Computed values

[HSE06] thortveitite-type scandium pyrogermanate, tin on the germanium site, 1 in 6: lattice constant a = 6.503 Å, lattice constant b = 8.789 Å, lattice constant c = 5.010 Å, mean distance from the doped site to its 4 nearest neighbours = 1.932 Å, change in volume per atom = 2.081 %
[GGA-PBEsol] cubic triiron silicide [Fm-3m, No. 225], manganese on the iron site (next to 4 Fe and 4 Si), 4.17% Mn (remark: doubtful): lattice constant a = 5.523 Å, mean distance from the doped site to its 8 nearest neighbours = 2.417 Å, change in volume per atom = -0.320 %
[r²SCAN] ScAgH4Cr2O10 [P-1]: lattice constant a = 5.584 Å, lattice constant b = 6.038 Å, lattice constant c = 7.320 Å
[r²SCAN] trigonal Cd4Hg2SeTe5 [P3m1, No. 156]: lattice constant a = 4.595 Å, lattice constant c = 22.46 Å